DFT results

Crystal & Symmetry & Functional & Calculated band gap [eV] \\
\hline
La2Si2O7 & C2/m & HSE06 & 6.2 \\